| Compound | Symmetry | Theory | Formation energy [eV per atom] |
|---|---|---|---|
| LiSr4CuO4(CO3)2 | Amm2, orthorhombic | r2SCAN+rVV10 | -2.32 |